Simulation summary

With ωB97X-D3(BJ), we obtain for gaseous RuO4⁺ (doublet, cation of: ruthenium tetroxide) a zero-point energy of 0.308 eV, a smallest harmonic wavenumber of 270 cm^-1 and a maximum harmonic vibrational wavenumber of 1102 cm^-1.
Calculations on the reaction SiH2I2 → SiHI2* + H* at a full inhibitor layer of aniline (bound by aniline → C6H6N* + ½ H2; 5.4 per nm²), less one molecule per cell, on bare Cu(111) (1.48 nm² cell, gas at 10 Pa) with transition-state theory on optB88-vdW//r2SCAN+rVV10 (remark: not checked against measurements; assumes that the H is carried off; from a constrained structure, not a true saddle; the top may be a constrained point on the way into the layer; with estimated vibrations) yield a log10 of the net turnover frequency in s⁻¹ at 250 °C, neglecting competing reactions of -4.0, a log10 of the net turnover frequency in s⁻¹ at 400 °C, neglecting competing reactions of -3.4 and a log10 of the net turnover frequency in s⁻¹ at 550 °C, neglecting competing reactions of -2.9.